Simulation summary

Calculations on a Ba atom occupying a Cs lattice site (BaCs) in Cs2Sb2Al2O7 [P-3m1] (1 in 6) with DFT-LDA (remark: doubtful) yield a M_tot per cell of 0.046 μ_B and a highest spin magnetic moment among all atomic sites of 0.002 μ_B. Calculations on a neutral vacant Nb site (VNb) (site 3 of 4) in ZrTaNb4N6 [P3m1] (48-atom cell) with r2SCAN meta-GGA yield a mean density of states in a window of roughly ±0.4 eV centred on EF of 0.281 states/eV per atom. With r2SCAN meta-GGA, we obtain for a Pd atom occupying an Ag lattice site (PdAg) (next to 5 Ag, 4 Sc and 1 Ti) in ScTiAg4 [P4/mmm] (1 in 16) an a-axis length of 3.454 Å, a lattice constant c of 8.857 Å, an average of the 10 shortest interatomic distances from the doping site of 2.857 Å and an atomic volume change ΔΩ/Ω0 of -0.654 %. With HISS, we obtain for a (10-10) film of RhPdAs (about 11 Å thick (on the ordered crystal's own axes), with Pt for the outermost Pd) a work function of 5.13 eV. Calculations on a Ga atom occupying an In lattice site (GaIn) (site 1 of 3) in CoIn6 [P4/mmm] (1 in 24) with HSE06 hybrid DFT yield a mean density of states in a window of roughly ±0.4 eV centred on EF of 0.493 states/eV per atom. Calculations on FeCr2Se4 [C2/m] with r2SCAN meta-GGA yield a highest spin magnetic moment among all atomic sites of 3.462 μ_B. Experimentally, it has an ordered moment of 3.4 μB (monoclinic, for Fe, neutron diffraction). With DFT-LDA, we obtain for the (010) facet of Ag3Al5 [Cm] (5.8 Å film) (remark: doubtful: it includes the strain energy of another functional's geometry) an E_surf of 1.14 J/m². With MS-PBEl, we obtain for the (110) facet of YbGa [Pm-3m] (5.0 Å film) a work function of 2.90 eV.